Ba2MgTe3 (space group Pnma, No. 62); r2SCAN+rVV10 shifted to the HSE06 gap; calculated onset above band gap 0.47 eV; onset of direct absorption at 10 per μm 3.37 eV; direct absorption at 589 nm 0.00 per μm; efficiency of an ideal solar cell 0.5 μm thick by direct absorption 7.7 %